With DFT (r2SCAN), we obtain for amorphous 85.7SiO2-14.3Al2O3 (mol%) (remark: a learned potential made the glass) a total dielectric constant (electronic + ionic) of 4.448.
Calculations on amorphous 40GeO2·40ZrO2·20HfO2 with DFT (r2SCAN) (remark: a learned potential made the glass) yield a total dielectric constant (electronic + ionic) of 15.353.
With DFT (r2SCAN), we obtain for amorphous 35TiO2·33ZrO2·32SiO2 (remark: a learned potential made the glass) a total dielectric constant (electronic + ionic) of 14.618.
With DFT (r2SCAN), we obtain for amorphous 43ZrO2-36HfO2-21MgO (mol%) (remark: a learned potential made the glass) a total dielectric constant (electronic + ionic) of 20.080.
With DFT (r2SCAN), we obtain for amorphous 18.3Al2O3-18.9SiO2-62.7TeO2 (mol%) (remark: a learned potential made the glass) a total dielectric constant (electronic + ionic) of 11.559.
With DFT (r2SCAN), we obtain for amorphous Al73Ba22B5 oxynitride with 47% N (remark: a learned potential made the glass) a total dielectric constant (electronic + ionic) of 10.346.
With DFT (r2SCAN), we obtain for amorphous Si0.61Ca0.22B0.17O0.552N0.762 (remark: a learned potential made the glass) a total dielectric constant (electronic + ionic) of 9.215.
With DFT (r2SCAN), we obtain for amorphous 74SiO2-26CaO (mol%) (remark: a learned potential made the glass) a total dielectric constant (electronic + ionic) of 5.758.
Calculations on amorphous 59SiO2-15.6B2O3-25.4BaO (mol%) with DFT (r2SCAN) (remark: a learned potential made the glass) yield a total dielectric constant (electronic + ionic) of 6.394.
Calculations on amorphous Si65Al22Y13 oxynitride with 48% N with DFT (r2SCAN) (remark: a learned potential made the glass) yield a total dielectric constant (electronic + ionic) of 8.749.
With DFT (r2SCAN), we obtain for amorphous Ge25Te38Se37 (remark: a learned potential made the glass) a total dielectric constant (electronic + ionic) of 15.700.
With DFT (r2SCAN), we obtain for amorphous 80ZnO-20HfO2 (mol%) (remark: a learned potential made the glass) a total dielectric constant (electronic + ionic) of 14.873.